Relaxed structures from a DFT study of these cases:
- solid Ca(C5Me5)2(C4H10O) (C4H10O has SMILES CCOCC); molecular crystal, hypothetical packing copied from the Sr analogue, an ordered model of a disordered crystal
- gaseous Ca(C5Me5)2(C4H10O) (C4H10O has SMILES CCOCC); hypothetical packing copied from the Sr analogue, an ordered model of a disordered crystal

They can include metastable forms, forms that only their symmetry keeps from distorting, and reference structures, such as a clean host or a free molecule. Many lattices were held, and may come from another functional.

The crystal (CaC24H40O), relaxed in rev-vdW-DF2 with the lattice free:
{"group": "P2_12_12_1", "cell": {"a": 8.418, "b": 14.961, "c": 17.99}, "sites": [["C", "4a", 0.0037, 0.4077, 0.4615], ["C", "4a", 0.0266, 0.3545, 0.8298], ["C", "4a", 0.04, 0.2066, 0.6774], ["C", "4a", 0.0429, 0.1151, 0.0214], ["C", "4a", 0.0609, 0.4209, 0.7752], ["C", "4a", 0.0738, 0.8929, 0.2339], ["C", "4a", 0.0748, 0.5364, 0.0449], ["C", "4a", 0.0782, 0.9352, 0.7684], ["C", "4a", 0.0874, 0.9957, 0.835], ["C", "4a", 0.091, 0.0224, 0.4841], ["C", "4a", 0.1005, 0.8522, 0.4599], ["C", "4a", 0.1059, 0.6579, 0.8501], ["C", "4a", 0.1347, 0.8276, 0.6797], ["C", "4a", 0.1369, 0.1358, 0.2715], ["C", "4a", 0.1456, 0.3163, 0.8832], ["C", "4a", 0.1521, 0.9532, 0.024], ["C", "4a", 0.1687, 0.9378, 0.4893], ["C", "4a", 0.1729, 0.0471, 0.0144], ["C", "4a", 0.179, 0.1888, 0.498], ["C", "4a", 0.189, 0.8192, 0.2136], ["C", "4a", 0.1996, 0.878, 0.7401], ["C", "4a", 0.2024, 0.0898, 0.5048], ["C", "4a", 0.2161, 0.7493, 0.6441], ["C", "4a", 0.2236, 0.456, 0.7574], ["Ca", "4a", 0.1451, 0.9951, 0.6296], ["H", "4a", 0.0076, 0.4802, 0.6246], ["H", "4a", 0.0093, 0.8447, 0.0698], ["H", "4a", 0.0179, 0.2399, 0.7312], ["H", "4a", 0.0262, 0.6077, 0.4267], ["H", "4a", 0.0291, 0.3484, 0.0321], ["H", "4a", 0.0397, 0.3638, 0.2475], ["H", "4a", 0.0434, 0.1332, 0.2284], ["H", "4a", 0.0438, 0.6096, 0.5248], ["H", "4a", 0.0473, 0.936, 0.1857], ["H", "4a", 0.0556, 0.2097, 0.5088], ["H", "4a", 0.0652, 0.3903, 0.514], ["H", "4a", 0.074, 0.0673, 0.8206], ["H", "4a", 0.0799, 0.2581, 0.6374], ["H", "4a", 0.0847, 0.519, 0.1046], ["H", "4a", 0.0865, 0.4508, 0.4301], ["H", "4a", 0.0869, 0.6277, 0.9055], ["H", "4a", 0.0896, 0.1837, 0.0206], ["H", "4a", 0.1052, 0.252, 0.9062], ["H", "4a", 0.1072, 0.0856, 0.314], ["H", "4a", 0.113, 0.6067, 0.0396], ["H", "4a", 0.1213, 0.9343, 0.2793], ["H", "4a", 0.1216, 0.846, 0.3993], ["H", "4a", 0.125, 0.202, 0.2986], ["H", "4a", 0.1404, 0.7748, 0.1698], ["H", "4a", 0.1419, 0.6056, 0.8105], ["H", "4a", 0.1532, 0.7926, 0.4859], ["H", "4a", 0.1549, 0.2402, 0.1381], ["H", "4a", 0.1645, 0.4951, 0.016], ["H", "4a", 0.1687, 0.7339, 0.5885], ["H", "4a", 0.1719, 0.3604, 0.931], ["H", "4a", 0.2002, 0.9884, 0.8653], ["H", "4a", 0.2011, 0.6876, 0.6778], ["H", "4a", 0.2052, 0.5292, 0.3075], ["H", "4a", 0.2056, 0.7049, 0.8555], ["H", "4a", 0.2073, 0.5931, 0.2245], ["H", "4a", 0.2082, 0.2122, 0.4413], ["H", "4a", 0.2169, 0.7773, 0.2625], ["H", "4a", 0.2188, 0.5175, 0.7236], ["H", "4a", 0.2389, 0.696, 0.3559], ["H", "4a", 0.2439, 0.7734, 0.0363], ["O", "4a", 0.1657, 0.1412, 0.6871]]}

A free molecule (24 C, 1 Ca, 40 H and 1 O atoms), relaxed in rev-vdW-DF2:
66
pbc="F F F"
H 1.727 1.3 2.012
H 3.38 1.133 2.638
H 2.545 -0.297 1.99
H 1.722 -0.725 -2.741
H 0.747 0.78 -2.673
H 2.052 0.623 -3.859
H -2.969 -3.523 -0.874
H -2.917 -1.897 -1.571
H -3.419 -2.125 0.117
H 0.723 -2.735 -3.042
H -0.797 -1.815 -3.076
H -0.824 -3.561 -2.807
H -1.283 -1.662 3.16
H -1.554 -3.384 2.858
H -2.684 -2.184 2.203
H 3.143 -1.983 -0.324
H 2.515 -2.662 -1.837
H 2.797 -3.717 -0.446
H 1.394 -3.657 2.671
H 1.253 -1.957 3.136
H 2.565 -2.485 2.052
H -0.92 2.361 -3.067
H -1.116 3.948 -2.313
H 0.473 3.172 -2.312
H 0.398 4.652 0.541
H 1.292 3.482 1.519
H 1.533 3.546 -0.242
H -3.778 0.318 -1.304
H -2.615 0.669 -2.595
H -3.708 1.937 -2.021
H -1.012 1.139 3.393
H -1.65 2.787 3.32
H 0.086 2.51 3.124
H -3.014 0.18 2.428
H -3.852 -0.094 0.888
H -4.09 1.424 1.771
H 3.433 2.176 0.362
H 4.208 0.561 0.318
H 3.753 0.529 -1.993
H 2.821 2.058 -1.96
O 2.306 0.66 -0.509
C 2.688 0.783 1.857
C 1.757 0.368 -2.83
C -2.712 -2.47 -0.652
C -0.265 -2.639 -2.565
C -1.62 -2.383 2.393
C 2.43 -2.717 -0.741
C 1.498 -2.623 2.289
C -0.607 2.971 -2.205
C 0.773 3.612 0.556
C -3.089 1.083 -1.688
C -0.906 2.105 2.868
C -3.334 0.665 1.492
C 3.251 1.092 0.488
C 2.744 0.959 -1.848
C -1.285 -2.345 -0.205
C -0.158 -2.446 -1.077
C -0.804 -2.315 1.135
C 1.021 -2.487 -0.274
C 0.62 -2.397 1.092
C -0.947 2.323 -0.893
C -0.341 2.626 0.362
C -2.088 1.502 -0.648
C -1.1 1.98 1.383
C -2.186 1.294 0.758
Ca -0.008 -0.026 0.019

A free molecule (24 C, 1 Ca, 40 H and 1 O atoms), relaxed in rev-vdW-DF2:
66
pbc="F F F"
H 1.721 1.307 2.043
H 3.361 1.101 2.691
H 2.5 -0.31 2.036
H 1.716 -0.716 -2.709
H 0.788 0.819 -2.653
H 2.103 0.619 -3.822
H -3.014 -3.491 -0.863
H -2.943 -1.873 -1.578
H -3.435 -2.075 0.115
H -0.841 -1.766 -3.088
H -0.876 -3.516 -2.847
H 0.673 -2.695 -3.082
H -2.682 -2.176 2.2
H -1.265 -1.692 3.153
H -1.567 -3.405 2.827
H 3.12 -1.994 -0.393
H 2.474 -2.691 -1.89
H 2.768 -3.729 -0.489
H 1.414 -3.709 2.592
H 1.248 -2.027 3.108
H 2.563 -2.5 2.003
H -0.928 2.338 -3.072
H -1.142 3.931 -2.334
H 0.457 3.175 -2.33
H 0.443 4.65 0.494
H 1.328 3.481 1.483
H 1.558 3.517 -0.28
H -3.804 0.346 -1.261
H -2.652 0.674 -2.568
H -3.72 1.961 -1.989
H -1.637 2.772 3.327
H 0.108 2.582 3.108
H -0.917 1.158 3.393
H -3.852 -0.055 0.93
H -4.05 1.457 1.832
H -2.977 0.193 2.453
H 3.467 2.137 0.414
H 4.205 0.505 0.383
H 3.777 0.474 -1.937
H 2.89 2.031 -1.912
O 2.316 0.648 -0.47
C 2.67 0.766 1.902
C 1.786 0.375 -2.797
C -2.739 -2.44 -0.655
C -0.309 -2.601 -2.595
C -1.62 -2.395 2.378
C 2.401 -2.732 -0.793
C 1.499 -2.663 2.241
C -0.62 2.962 -2.217
C 0.804 3.605 0.521
C -3.11 1.1 -1.658
C -0.866 2.128 2.865
C -3.311 0.691 1.53
C 3.259 1.058 0.54
C 2.779 0.935 -1.803
C -1.307 -2.331 -0.222
C -0.188 -2.431 -1.106
C -0.813 -2.321 1.114
C 0.997 -2.493 -0.314
C 0.609 -2.414 1.057
C -0.947 2.324 -0.897
C -0.324 2.63 0.349
C -2.091 1.512 -0.633
C -1.074 1.995 1.382
C -2.172 1.312 0.775
Ca -0.01 -0.025 0.016
